Relaxed structures from a DFT study of interstitial H at the threading screw (c-type) dislocation in AlN (P63mc)

They can include metastable forms and reference structures, such as a clean host or a free molecule. Learned potentials proposed many of the starting structures, and made any amorphous part.

The defect in the dipole's cell (Al336HN336, charge -2, net moment 1 μB), relaxed in r2SCAN:
673
Lattice="17.0646 -18.8737 2.4891 20.2065 18.8737 -2.4891 0 0 9.9566" pbc="T T T"
N 26.636 11.679 -1.406
N 17.375 11.672 -1.316
N 15.833 14.33 -1.281
N 20.457 11.69 -1.193
N 23.549 11.693 -1.223
N 18.905 14.404 -1.076
Al 14.229 9.886 -1.022
N 22.001 14.402 -1.028
Al 26.667 9.879 -0.868
Al 15.801 7.218 -0.833
Al 25.114 7.189 -0.754
Al 17.35 9.88 -0.761
Al 15.79 12.54 -0.806
N 20.443 17.106 -0.768
Al 18.9 7.184 -0.655
Al 23.558 9.886 -0.686
Al 25.115 12.576 -0.658
Al 17.346 4.496 -0.578
Al 22.008 7.185 -0.628
Al 20.452 9.884 -0.649
Al 18.895 12.583 -0.607
Al 22.005 12.582 -0.558
Al 20.454 4.49 -0.484
Al 23.574 4.485 -0.542
Al 17.328 15.271 -0.483
Al 20.446 15.276 -0.365
N 34.382 1.812 -0.231
N 4.918 4.504 -0.09
Al 14.104 -0.938 0.143
Al 1.803 0.883 0.113
Al 4.907 0.882 0.12
N 31.243 1.882 0.08
N 7.992 4.606 0.12
Al 26.569 -0.938 0.239
Al 35.959 0.881 0.159
N 9.366 2.061 0.196
N 32.852 4.539 0.222
Al 7.969 0.924 0.283
Al 32.787 0.913 0.306
N 9.599 7.212 0.402
Al 25.082 -3.595 0.502
Al 6.465 3.591 0.503
N 11.158 9.897 0.542
N 11.047 -4.497 0.601
N 11.168 4.516 0.579
N 29.778 -4.519 0.673
Al 29.654 -1.44 0.655
Al 11.08 1.322 0.654
N 29.715 4.519 0.672
Al 12.664 -3.532 0.798
Al 7.987 6.344 0.814
N 12.714 7.209 0.751
Al 26.603 -6.343 0.884
Al 28.074 -3.76 0.919
Al 31.326 3.564 0.916
Al 9.482 3.747 0.899
N 28.185 7.199 0.875
N 14.261 9.904 0.88
N 12.871 1.929 0.992
N 26.629 9.878 1.032
N 7.96 -4.502 1.079
N 31.46 -1.942 1.085
N 14.279 4.543 1.069
N 26.604 4.505 1.089
N 15.818 7.209 1.067
N 25.076 7.194 1.142
N 17.362 9.899 1.137
N 15.806 12.605 1.088
Al 11.13 -6.277 1.179
N 28.173 1.779 1.167
Al 11.123 6.305 1.161
N 18.901 7.181 1.245
N 23.538 9.897 1.214
N 25.088 12.593 1.244
Al 9.573 -8.986 1.324
Al 29.737 -6.295 1.277
N 17.347 4.471 1.322
Al 29.779 6.289 1.282
N 21.992 7.183 1.273
Al 12.675 8.999 1.315
N 20.449 9.893 1.252
N 18.905 12.605 1.292
N 21.995 12.601 1.341
N 4.893 -4.479 1.37
N 9.437 -1.792 1.379
N 20.443 4.47 1.417
N 23.539 4.475 1.361
N 17.352 15.312 1.409
N 15.775 1.741 1.533
N 25.072 1.773 1.533
Al 28.195 3.625 1.528
Al 12.69 3.652 1.523
Al 28.221 8.984 1.469
Al 14.219 11.695 1.483
N 20.448 15.302 1.533
Al 8.009 -6.308 1.568
Al 9.537 -3.648 1.571
Al 31.31 -3.643 1.641
N 6.396 -1.779 1.56
N 18.883 1.764 1.642
Al 14.235 6.332 1.558
Al 26.657 6.3 1.626
Al 15.785 9.003 1.62
N 3.339 -1.77 1.696
N 34.38 -1.748 1.676
N 21.988 1.766 1.653
Al 25.103 8.983 1.719
Al 26.651 11.65 1.679
Al 17.333 6.29 1.8
Al 23.553 6.289 1.848
Al 18.892 8.984 1.8
Al 21.999 8.985 1.835
Al 17.336 11.688 1.76
Al 15.758 14.397 1.763
Al 6.461 -3.612 1.944
Al 15.768 3.595 1.881
Al 25.112 3.603 1.933
Al 20.444 6.287 1.901
Al 20.444 11.684 1.883
Al 23.552 11.682 1.855
N 17.306 -0.935 1.958
N 20.424 -0.928 1.956
N 23.52 -0.936 1.986
N 1.796 0.924 2.014
N 4.906 0.927 2.026
Al 18.881 14.382 2.001
Al 21.999 14.377 2.049
Al 3.353 -3.601 2.099
N 14.098 -0.999 2.059
N 26.546 -0.951 2.099
Al 10.637 -0.605 2.148
Al 14.148 0.921 2.132
Al 29.376 0.852 2.125
N 35.947 0.932 2.055
Al 18.883 3.594 2.052
Al 21.998 3.595 2.067
N 18.874 -3.614 2.239
N 7.981 0.935 2.154
Al 26.558 0.88 2.202
N 32.758 0.96 2.226
N 18.87 -14.378 2.348
N 21.986 -3.617 2.259
Al 32.712 -0.957 2.294
Al 7.863 -0.902 2.259
Al 17.315 0.905 2.304
Al 20.434 0.907 2.342
Al 23.539 0.905 2.325
Al 20.434 17.07 2.301
N 15.75 -14.373 2.439
N 20.431 -6.298 2.429
N 15.755 -3.627 2.36
N 25.096 -3.628 2.408
Al 1.791 -0.91 2.402
Al 4.884 -0.915 2.37
N 29.498 -0.871 2.352
Al 35.938 -0.908 2.4
N 6.474 3.618 2.408
N 17.318 -11.688 2.522
N 20.427 -11.682 2.493
N 18.876 -8.991 2.519
N 17.323 -6.301 2.481
N 23.544 -6.306 2.526
N 23.523 -11.649 2.613
N 15.772 -8.998 2.632
N 21.98 -8.98 2.552
Al 18.869 -1.782 2.639
N 11.082 1.11 2.628
N 14.21 -11.665 2.699
N 25.099 -8.995 2.733
N 14.211 -6.34 2.681
N 12.635 -3.694 2.698
Al 15.739 -1.773 2.69
Al 21.977 -1.783 2.659
Al 3.355 1.779 2.698
N 8.022 6.336 2.713
N 26.649 -6.324 2.782
N 28.186 -3.687 2.768
Al 25.059 -1.786 2.776
Al 6.455 1.779 2.8
Al 34.382 1.763 2.812
N 9.555 3.719 2.766
N 31.312 3.723 2.81
Al 17.317 -15.297 2.893
Al 20.425 -15.298 2.874
N 12.646 -8.989 2.887
Al 17.328 -4.478 2.948
Al 20.43 -4.478 2.897
Al 18.877 -12.599 3.043
N 11.08 -11.668 3
Al 23.533 -4.484 2.983
Al 28.136 -1.819 3.039
Al 4.91 4.481 2.985
Al 14.21 -15.294 3.06
Al 15.775 -12.595 3.144
Al 21.973 -12.59 3.091
Al 17.335 -9.898 3.147
Al 20.428 -9.889 3.11
Al 18.883 -7.184 3.064
Al 21.977 -7.177 3.092
N 11.086 -6.308 3.079
Al 9.529 1.884 3.127
N 11.16 6.296 3.062
Al 23.516 -9.871 3.225
N 9.533 -8.986 3.223
Al 15.792 -7.2 3.187
N 29.784 -6.261 3.179
Al 14.24 -4.533 3.156
Al 12.698 -1.951 3.244
Al 7.977 4.533 3.239
N 29.735 6.308 3.182
N 12.713 8.979 3.215
Al 14.234 -9.883 3.329
Al 25.073 -7.195 3.273
Al 26.616 -4.508 3.268
Al 32.901 4.552 3.272
Al 12.677 -12.57 3.388
N 9.425 -3.763 3.427
Al 31.371 1.994 3.397
N 12.684 3.555 3.418
N 28.046 3.758 3.407
N 28.192 8.997 3.369
N 14.27 11.673 3.38
Al 26.636 -9.873 3.474
Al 12.682 -7.198 3.475
N 7.951 -6.336 3.469
N 14.256 6.281 3.452
N 26.601 6.345 3.527
Al 9.567 7.198 3.473
N 15.812 8.978 3.518
Al 11.124 -9.89 3.627
Al 28.19 -7.177 3.582
N 31.31 -3.469 3.563
N 25.079 9.002 3.62
Al 11.126 9.892 3.621
N 26.638 11.676 3.581
N 15.855 14.362 3.647
Al 11.109 -4.521 3.674
N 10.957 -1.359 3.729
N 29.617 1.512 3.742
Al 11.09 4.51 3.676
Al 29.739 4.497 3.734
N 17.351 6.267 3.699
N 18.909 8.972 3.699
N 21.998 8.983 3.737
N 17.376 11.672 3.655
Al 9.569 -7.205 3.846
Al 29.708 -4.457 3.767
N 15.793 3.558 3.773
N 25.066 3.578 3.844
N 20.446 6.27 3.801
N 23.533 6.279 3.751
Al 12.668 7.194 3.84
N 20.459 11.688 3.784
N 23.549 11.701 3.755
N 6.426 -3.584 3.854
Al 28.215 7.203 3.944
N 18.919 14.391 3.902
N 3.336 -3.575 3.999
N 14.148 0.85 4.038
N 18.889 3.57 3.95
N 21.982 3.57 3.967
Al 14.228 9.884 3.959
N 22.013 14.403 3.95
N 7.886 -0.872 4.103
N 26.56 0.866 4.057
Al 12.435 1.743 4.117
Al 14.204 4.488 4.118
Al 15.778 7.189 4.143
Al 26.663 9.879 4.114
Al 15.799 12.56 4.149
Al 7.967 -4.601 4.207
Al 9.299 -2.051 4.178
N 32.766 -0.854 4.229
N 17.317 0.874 4.197
N 20.431 0.877 4.241
N 23.522 0.872 4.226
Al 27.945 2.066 4.206
Al 26.601 4.596 4.215
Al 25.088 7.221 4.227
Al 17.343 9.875 4.213
N 20.478 17.104 4.203
N 1.787 -0.88 4.301
N 4.875 -0.883 4.27
N 35.947 -0.871 4.292
Al 18.887 7.181 4.321
Al 20.447 9.883 4.329
Al 23.551 9.897 4.294
Al 25.119 12.583 4.32
Al 4.9 -4.504 4.447
Al 17.314 4.486 4.397
Al 23.54 4.497 4.44
Al 21.995 7.19 4.351
Al 18.9 12.574 4.371
Al 22.006 12.584 4.42
N 18.903 -1.814 4.537
Al 20.435 4.491 4.494
Al 17.354 15.259 4.489
N 15.823 -1.833 4.582
N 22.011 -1.814 4.559
Al 31.169 -1.761 4.566
N 3.371 1.807 4.598
Al 15.703 1.793 4.562
Al 20.46 15.273 4.609
Al 6.435 -1.813 4.703
N 25.14 -1.819 4.679
Al 34.356 -1.797 4.69
N 6.5 1.808 4.7
Al 18.865 1.802 4.713
Al 21.985 1.802 4.734
Al 25.084 1.797 4.655
N 34.438 1.827 4.712
N 17.314 -15.263 4.793
N 20.426 -15.264 4.774
N 17.338 -4.509 4.847
N 20.447 -4.5 4.798
Al 3.341 -1.81 4.781
N 18.878 -12.58 4.944
N 23.568 -4.506 4.886
N 28.294 -1.926 4.89
N 4.932 4.497 4.887
N 14.198 -15.257 4.957
N 15.764 -12.575 5.045
N 21.986 -12.573 4.992
N 17.331 -9.897 5.047
N 20.437 -9.886 5.011
N 18.888 -7.196 4.964
N 21.997 -7.188 4.993
Al 17.353 -0.885 5.031
Al 20.451 -0.886 5.034
N 9.639 1.876 4.989
N 23.541 -9.874 5.124
N 15.792 -7.226 5.086
N 14.274 -4.619 5.051
N 12.93 -2.091 5.067
Al 23.567 -0.884 5.072
Al 1.813 0.883 5.092
Al 4.927 0.879 5.104
Al 35.984 0.884 5.132
N 8.039 4.531 5.129
Al 17.306 -17.094 5.202
N 14.215 -9.871 5.227
N 25.11 -7.206 5.17
N 26.687 -4.536 5.161
Al 26.767 -0.951 5.174
Al 14.311 -0.933 5.163
Al 8.098 0.91 5.224
N 31.53 2.068 5.24
N 32.904 4.617 5.17
N 12.66 -12.522 5.28
Al 18.894 -3.577 5.318
Al 22 -3.579 5.336
Al 32.928 0.931 5.319
Al 18.874 -14.398 5.425
N 26.669 -9.883 5.372
N 12.651 -7.204 5.378
Al 15.795 -3.592 5.429
N 9.605 7.198 5.372
Al 15.77 -14.397 5.518
N 11.092 -9.881 5.528
N 28.24 -7.202 5.479
Al 20.438 -6.275 5.508
Al 25.11 -3.585 5.493
H 30.015 -0.252 5.497
Al 6.476 3.577 5.495
N 11.156 9.879 5.52
Al 17.333 -11.697 5.6
Al 20.427 -11.69 5.57
Al 18.885 -8.985 5.596
Al 21.977 -8.974 5.633
Al 17.343 -6.283 5.555
Al 23.541 -6.278 5.608
N 11.099 -4.51 5.565
Al 11.219 -1.46 5.568
N 11.173 4.513 5.568
N 29.725 4.516 5.639
Al 23.513 -11.668 5.698
Al 15.799 -8.997 5.713
N 9.541 -7.195 5.747
N 29.832 -4.503 5.665
Al 29.807 1.389 5.697
N 12.709 7.193 5.737
Al 14.24 -11.666 5.774
Al 25.081 -8.986 5.812
Al 14.269 -6.343 5.776
Al 12.804 -3.76 5.826
Al 28.206 -3.542 5.848
Al 9.566 3.556 5.821
Al 8.013 6.3 5.787
N 28.183 7.216 5.846
Al 26.641 -6.297 5.854
Al 31.42 3.755 5.95
N 14.264 9.879 5.858
Al 12.68 -8.989 5.966
N 9.406 -1.945 5.997
N 28.008 1.939 6.026
N 14.281 4.497 6.001
N 15.816 7.189 6.039
N 26.642 9.905 6.013
Al 11.122 -11.677 6.084
N 7.976 -4.543 6.109
N 12.706 1.77 6.093
N 26.607 4.551 6.118
N 25.076 7.213 6.127
N 17.373 9.87 6.112
N 15.851 12.531 6.05
Al 11.133 -6.292 6.15
Al 11.116 6.287 6.153
Al 29.774 6.305 6.243
N 18.906 7.173 6.222
N 20.456 9.889 6.23
N 23.543 9.905 6.194
N 25.102 12.608 6.219
Al 9.575 -8.987 6.299
Al 29.741 -6.28 6.259
N 4.904 -4.468 6.348
N 17.349 4.473 6.3
N 23.542 4.472 6.34
N 21.996 7.183 6.252
Al 12.675 8.985 6.294
N 18.919 12.591 6.273
N 22.006 12.602 6.32
Al 12.689 3.619 6.438
N 20.448 4.469 6.395
Al 28.228 9 6.447
Al 14.236 11.667 6.449
N 17.379 15.288 6.4
Al 9.56 -3.646 6.547
N 31.471 -1.816 6.454
N 15.813 1.772 6.468
Al 14.233 6.298 6.515
N 20.469 15.3 6.509
Al 8.017 -6.333 6.572
Al 31.344 -3.661 6.641
N 34.494 -1.782 6.589
N 6.496 -1.749 6.6
N 25.108 1.742 6.554
N 18.898 1.767 6.615
N 22.003 1.763 6.636
Al 28.194 3.66 6.572
Al 26.658 6.336 6.625
Al 15.788 8.984 6.593
N 3.372 -1.768 6.681
Al 25.11 9.003 6.701
Al 17.362 11.648 6.739
Al 26.679 11.69 6.656
Al 17.336 6.288 6.777
Al 23.559 6.29 6.828
Al 18.902 8.973 6.778
Al 22.007 8.985 6.814
Al 23.566 11.69 6.833
Al 15.842 14.271 6.774
Al 6.483 -3.603 6.926
N 17.359 -0.934 6.936
N 20.457 -0.928 6.935
Al 15.775 3.603 6.861
Al 25.118 3.595 6.91
Al 20.449 6.284 6.88
Al 20.458 11.678 6.863
N 14.329 -0.95 7.026
N 23.575 -0.937 6.968
Al 11.508 0.825 7.039
N 1.818 0.924 6.993
N 4.939 0.93 7
N 35.98 0.928 7.038
Al 18.889 3.595 7.027
Al 22.004 3.593 7.049
Al 18.911 14.369 6.979
Al 22.018 14.378 7.027
N 17.323 -17.063 7.102
Al 3.366 -3.599 7.082
N 26.782 -0.998 7.09
Al 14.328 0.882 7.132
N 8.132 0.957 7.144
N 18.892 -3.614 7.219
N 22.003 -3.617 7.236
Al 8.161 -0.961 7.212
Al 30.273 -0.586 7.181
Al 26.734 0.922 7.159
N 32.906 0.925 7.188
N 18.879 -14.377 7.326
N 15.781 -3.625 7.335
Al 4.944 -0.91 7.345
N 11.365 -0.897 7.266
Al 33.03 -0.913 7.301
Al 17.344 0.907 7.275
Al 20.45 0.907 7.321
Al 23.568 0.904 7.312
Al 20.475 17.065 7.289
N 15.766 -14.364 7.419
N 20.439 -6.299 7.408
N 25.122 -3.629 7.388
Al 1.823 -0.91 7.38
Al 36.003 -0.914 7.383
N 6.489 3.612 7.392
N 17.326 -11.683 7.5
N 20.435 -11.685 7.472
N 18.881 -8.991 7.497
N 21.988 -8.987 7.532
N 17.331 -6.303 7.456
N 23.552 -6.305 7.507
N 23.54 -11.673 7.595
N 15.778 -8.987 7.612
Al 18.901 -1.782 7.621
Al 22.009 -1.784 7.634
N 29.814 1.124 7.646
N 14.226 -11.637 7.674
N 25.102 -9.003 7.709
N 14.225 -6.32 7.675
N 26.661 -6.344 7.745
N 12.692 -3.683 7.68
N 28.24 -3.698 7.75
Al 15.817 -1.784 7.71
Al 25.141 -1.775 7.713
Al 3.377 1.778 7.673
Al 6.508 1.759 7.743
N 9.591 3.704 7.719
N 8.031 6.342 7.68
Al 34.432 1.779 7.825
N 31.341 3.726 7.817
Al 17.327 -15.294 7.872
Al 20.433 -15.299 7.852
N 12.647 -8.971 7.867
Al 17.342 -4.482 7.923
Al 20.442 -4.478 7.875
Al 14.224 -15.277 8.025
Al 18.882 -12.598 8.022
N 11.089 -11.654 7.986
Al 18.888 -7.184 8.042
Al 23.547 -4.479 7.965
Al 12.744 -1.817 7.951
Al 4.919 4.474 7.966
Al 15.782 -12.586 8.12
Al 21.98 -12.598 8.071
Al 17.338 -9.893 8.126
Al 20.432 -9.891 8.089
Al 21.984 -7.18 8.07
N 11.086 -6.258 8.053
N 11.162 6.303 8.053
N 29.739 6.302 8.144
Al 23.524 -9.886 8.201
N 9.538 -8.961 8.201
Al 15.8 -7.191 8.174
Al 25.079 -7.202 8.243
N 29.782 -6.316 8.159
Al 14.262 -4.507 8.178
Al 26.634 -4.535 8.205
Al 31.356 1.893 8.175
Al 7.998 4.542 8.178
N 12.713 8.985 8.193
Al 14.24 -9.863 8.309
Al 28.185 -1.952 8.283
Al 9.522 1.975 8.313
N 12.833 3.737 8.318
Al 32.92 4.537 8.29
N 28.193 8.987 8.347
Al 12.706 -12.525 8.373
Al 12.68 -7.175 8.449
N 14.294 6.332 8.417
N 14.267 11.672 8.351
Al 26.634 -9.889 8.45
N 7.997 -6.262 8.466
N 31.442 -3.773 8.494
N 9.568 -3.467 8.463
N 28.21 3.561 8.465
N 26.643 6.287 8.518
Al 9.569 7.196 8.457
N 15.822 8.995 8.494
Al 11.125 -9.872 8.608
Al 28.186 -7.201 8.564
Al 11.15 4.501 8.634
N 25.091 8.984 8.598
Al 11.123 9.885 8.6
Al 11.166 -4.458 8.66
Al 29.762 -4.529 8.74
N 11.271 1.439 8.677
Al 29.802 4.514 8.736
N 17.364 6.276 8.68
N 23.548 6.269 8.727
N 18.914 8.973 8.68
N 22.002 8.98 8.714
Al 9.586 -7.177 8.838
N 6.456 -3.56 8.817
N 29.919 -1.338 8.761
N 15.824 3.574 8.771
N 25.1 3.56 8.801
N 20.457 6.27 8.78
Al 12.681 7.202 8.808
N 18.91 3.57 8.927
N 22.004 3.569 8.947
Al 28.229 7.193 8.933
N 3.358 -3.572 8.98
N 14.33 0.864 8.986
N 8.114 -0.859 9.141
N 32.989 -0.874 9.145
N 26.742 0.851 9.065
Al 28.452 1.746 9.149
Al 12.933 2.052 9.131
Al 14.281 4.587 9.123
Al 8.056 -4.47 9.153
Al 31.572 -2.05 9.218
N 4.932 -0.874 9.236
N 17.366 0.874 9.175
N 20.457 0.877 9.22
N 23.572 0.872 9.206
Al 26.684 4.49 9.165
N 1.819 -0.881 9.279
N 36.001 -0.882 9.284
Al 4.932 -4.491 9.425
Al 9.753 -1.729 9.445
N 18.87 -1.811 9.521
N 21.98 -1.816 9.531
Al 6.531 -1.798 9.616
N 15.735 -1.813 9.613
N 25.061 -1.836 9.604
N 3.356 1.808 9.574
N 6.451 1.821 9.643
Al 15.8 1.798 9.592
Al 25.185 1.792 9.585
Al 3.384 -1.804 9.75
Al 34.445 -1.813 9.735
Al 18.899 1.803 9.697
Al 22.02 1.8 9.708
N 17.323 -15.262 9.772
N 20.435 -15.265 9.752
N 17.311 -4.5 9.825
N 20.43 -4.5 9.776
N 12.558 -1.897 9.807
N 14.211 -15.255 9.929
N 18.878 -12.578 9.922
N 18.875 -7.192 9.943
N 23.542 -4.512 9.864
N 15.766 -12.57 10.022
N 21.987 -12.579 9.972
N 17.323 -9.887 10.026
N 20.432 -9.886 9.989
N 21.985 -7.192 9.969
Al 17.31 -0.882 10.02
Al 20.429 -0.886 10.012
Al 23.527 -0.888 10.038
N 23.534 -9.882 10.099
N 15.767 -7.196 10.071
N 25.086 -7.232 10.143
N 26.606 -4.623 10.099
N 14.188 -4.522 10.07
N 27.955 -2.093 10.107
Al 17.328 -17.092 10.183
N 14.21 -9.866 10.208
N 12.669 -12.532 10.271
N 12.634 -7.191 10.347
Al 18.875 -3.576 10.296
Al 21.982 -3.579 10.314
Al 18.881 -14.397 10.403
N 26.664 -9.888 10.352
Al 15.765 -3.579 10.421
Al 15.778 -14.391 10.493
Al 20.428 -11.691 10.548
N 11.091 -9.878 10.505
N 28.223 -7.212 10.467
Al 17.331 -6.275 10.538
Al 20.429 -6.275 10.486
Al 17.333 -11.691 10.578
Al 18.881 -8.982 10.575
Al 21.973 -8.977 10.609
Al 23.529 -6.285 10.582
Al 23.515 -11.673 10.67
Al 15.789 -8.981 10.692
N 9.537 -7.191 10.734
Al 14.229 -6.291 10.746
Al 14.243 -11.663 10.759
Al 25.071 -9.001 10.79
Al 12.677 -8.978 10.943
Al 11.125 -11.675 11.057
N 17.306 -17.065 12.083
